{"compound": "Ge1 Ni10 Si1", "space_group": "P-1", "method": "DFT-HSE06", "remark": "doubtful", "energy of mixing from Ni5Si and Ni5Ge in the C2/m structure [meV/atom]": 0.012}